Simulation summary

## Ru₂ZrSc (No. 225), neutral point defect V_{Zr}, 32-atom supercell
r2SCAN results
mean outward shift of the defect site's first shell of neighbours: 0.030 Å
largest shift of a host atom: 0.099 Å

## Sc₂AsTe (No. 166)
r2SCAN results
volume: 22.9 Å³ per atom

## BaIr2PdGa4 (R-3m), (11-20) surface, 6.4 Å film
r2SCAN results
remark: doubtful
density of states within about 0.2 eV of the Fermi level: 0.575 states/eV per atom

## Al₄NiRh₂Ru (No. 99)
SevenNet-0 (machine-learned potential) results
energy of formation: -0.92 eV per atom

## Ta₂O₃ (No. 148)
HSE06 results
volume: 13.6 Å³ per atom

## TiV (P4/nmm), (001) surface, 19.3 Å film
PBEsol results
density of states within about 0.2 eV of the Fermi level: 1.573 states/eV per atom

## Sb₃AsSe₆ (No. 11)
PET-OMat-S+D3(BJ) (machine-learned potential) results
energy of formation: -0.19 eV per atom

## Ni₂LaO₄ (No. 15), point defect K_{La}, site fraction 1/4
HSE06 results
computed widest gap near the Fermi level: 1.995 eV
computed gap between filled and empty levels: 1.995 eV
net spin moment of the cell: 6 μB
largest spin moment on one atom: 0.854 μB

## Sn₂In₃RhLa₃ (10-10) surface (No. 189), thickness t = 6.6 Å
PET-OMat-S (machine-learned potential) results
surface energy: 0.68 J/m²

## ordered Hf₀.₂₅Ti₀.₇₅Ge₀.₅Si₁.₅ (No. 5), point defect Sb_{Ge} (10-fold site), site fraction 1/6
SevenNet-0 (machine-learned potential) results
substitution energy: 0.77 eV

## AuPt (No. 129), neutral point defect Nᵢ, Pt-rich environment, 36 atoms per supercell
SG4 results
remark: doubtful: it includes the strain energy of another functional's geometry
defect formation energy: 2.59 eV

## ordered Mg₀.₂₅Cd₀.₇₅Se₀.₂₅Te₀.₇₅ (No. 38)
DSH results
computed widest gap near the Fermi level: 1.982 eV
computed gap between filled and empty levels: 1.982 eV